DFT results

* AlFeLa₂O₆ [I4/m]: MS2 near-Fermi-level density of states (DOS, window half-width ≈ 0.2 eV) 0.494 states/eV per atom, spin polarisation of the electronic states near the Fermi level -100 %, maximum site-projected spin moment 0.843 μ_B
* Si₂Ti₃V₂W [Pm]: revTPSS near-Fermi-level density of states (DOS, window half-width ≈ 0.2 eV) 1.119 states/eV per atom
* InBSb2 [P3m1]: rVV10 near-Fermi-level density of states (DOS, window half-width ≈ 0.2 eV) 0.269 states/eV per atom, avg. Fermi velocity vF 4.680 10⁵ m/s
* W3CP2 [R32]: BLYP near-Fermi-level density of states (DOS, window half-width ≈ 0.2 eV) 0.448 states/eV per atom
* MoN₂Nb [Pmm2]: r2SCAN+rVV10 near-Fermi-level density of states (DOS, window half-width ≈ 0.2 eV) 0.394 states/eV per atom, avg. Fermi velocity vF 4.641 10⁵ m/s
* MoReSe4 [P-6m2], at 4.5 GPa: DFT (r2SCAN) near-Fermi-level density of states (DOS, window half-width ≈ 0.2 eV) 0.452 states/eV per atom
* In₂NiO₆Sn [P6̄m2], (0001) plane strained biaxially by +2.4%: LAK near-Fermi-level density of states (DOS, window half-width ≈ 0.2 eV) 0.146 states/eV per atom
* NbSe₄Y [P6̄m2], with the lattice vectors of ScNbSe₄: PBE+D3(BJ) near-Fermi-level density of states (DOS, window half-width ≈ 0.2 eV) 1.008 states/eV per atom
* AuCoCuIn [F4̄3m], (110) biaxial strain, ε∥ = -3.6%, ε⊥ = 0: DFT (PBE) near-Fermi-level density of states (DOS, window half-width ≈ 0.2 eV) 0.620 states/eV per atom, avg. Fermi velocity vF 4.869 10⁵ m/s, spin polarisation of the electronic states near the Fermi level -11.92 %, maximum site-projected spin moment 0.249 μ_B
* AgCoSi₂ [Pmn2₁]: DFT (PBEsol) near-Fermi-level density of states (DOS, window half-width ≈ 0.2 eV) 0.396 states/eV per atom
* NTi [Fm3̄m], with the lattice vectors of ZrN: DFT (LDA) near-Fermi-level density of states (DOS, window half-width ≈ 0.2 eV) 0.568 states/eV per atom, avg. Fermi velocity vF 5.589 10⁵ m/s, polycrystalline shear modulus in the Voigt-Reuss-Hill approximation 90.87 GPa, Young's modulus (Voigt–Reuss–Hill average) 204.0 GPa, single-crystal elastic constant C11 159.1 GPa, single-crystal elastic constant C12 55.41 GPa [measured: unstrained NTi (NaCl type, Fm-3m): Young's modulus 390 GPa; unstrained NTi (cubic, Fm-3m): shear modulus 192 GPa]
* MoN₂V [P6̄m2]: TPSS near-Fermi-level density of states (DOS, window half-width ≈ 0.2 eV) 0.412 states/eV per atom, avg. Fermi velocity vF 3.685 10⁵ m/s
* moncheite (PtTe₂), (101̄0) biaxial strain, ε∥ = +2%, ε⊥ = 0: r2SCAN+rVV10 near-Fermi-level density of states (DOS, window half-width ≈ 0.2 eV) 0.393 states/eV per atom
* La₂Sb [I4/mmm]: DFT (PBEsol) near-Fermi-level density of states (DOS, window half-width ≈ 0.2 eV) 1.332 states/eV per atom
* Fe₅Ni₂Pt₃ [P4/mmm]: revPBE near-Fermi-level density of states (DOS, window half-width ≈ 0.2 eV) 0.697 states/eV per atom, spin polarisation of the electronic states near the Fermi level -52.12 %, maximum site-projected spin moment 2.906 μ_B
* SiTi [Cmmm], +1% [001] uniaxial strain: DFT (PBEsol) near-Fermi-level density of states (DOS, window half-width ≈ 0.2 eV) 0.565 states/eV per atom, avg. Fermi velocity vF 4.664 10⁵ m/s, total energy per atom referenced to zero strain 0.668 meV per atom, tension-positive uniaxial stress 1.687 GPa
* TaWN2 [P-6m2]: DFT (r2SCAN) near-Fermi-level density of states (DOS, window half-width ≈ 0.2 eV) 0.400 states/eV per atom, avg. Fermi velocity vF 5.696 10⁵ m/s
* IrO₆W [P4/mmm]: DFT (PBE) near-Fermi-level density of states (DOS, window half-width ≈ 0.2 eV) 0.402 states/eV per atom
* HfNiSi₂ [Pmma], at p = 6 GPa: optB88-vdW near-Fermi-level density of states (DOS, window half-width ≈ 0.2 eV) 0.449 states/eV per atom
* ordered CdS₀.₅Se₀.₅ [R3̄m], with the lattice vectors of Sn₂SSe: rev-vdW-DF2 (remark: doubtful) near-Fermi-level density of states (DOS, window half-width ≈ 0.2 eV) 0.181 states/eV per atom
* Al₂CoIr [P4/mmm]: DFT (PBEsol) near-Fermi-level density of states (DOS, window half-width ≈ 0.2 eV) 0.329 states/eV per atom, spin polarisation of the electronic states near the Fermi level 11.94 %, maximum site-projected spin moment 0.200 μ_B
* LiRhAl2 [Fm-3m]: DFT (r2SCAN) near-Fermi-level density of states (DOS, window half-width ≈ 0.2 eV) 0.352 states/eV per atom, avg. Fermi velocity vF 8.638 10⁵ m/s, polycrystalline shear modulus in the Voigt-Reuss-Hill approximation 65.88 GPa, Young's modulus (Voigt–Reuss–Hill average) 169.1 GPa, single-crystal elastic constant C11 172.5 GPa, single-crystal elastic constant C12 108.8 GPa
* Cd3SnSe2Te2 [Pmmm], on the lattice of Pb3SnSe2Te2: DFT (r2SCAN) near-Fermi-level density of states (DOS, window half-width ≈ 0.2 eV) 0.162 states/eV per atom
* Rb2MoHgF6 [Fm-3m]: vdW-DF-cx near-Fermi-level density of states (DOS, window half-width ≈ 0.2 eV) 0.762 states/eV per atom, spin polarisation of the electronic states near the Fermi level 100 %, maximum site-projected spin moment 1.549 μ_B